Q: What does DFT-HSE06 give for a Hf–Fe defect pair (Hf_Ga–Fe_Ga) in β-Ga2O3 (space group C2/m, #12) (charge +1, spin 5/2, on the Ga site with 6 O at a mean 2.00 Å and the Ga site with 6 O at a mean 2.00 Å, about C1 symmetry, nucleus: Fe with 6 O at 1.92 to 2.18 Å, part of the defect and with the most spin) (remark: transition-metal guests' couplings missed their lab check; the orbital term is left out, and may be large)?
A: The principal ⁵⁷Fe hyperfine value (smallest in size) is -20.8 MHz, the principal ⁵⁷Fe hyperfine value (middle in size) is -21.0 MHz, the principal ⁵⁷Fe hyperfine value (largest in size) is -21.0 MHz and the core-polarization part of the isotropic ⁵⁷Fe hyperfine coupling is -30.0 MHz.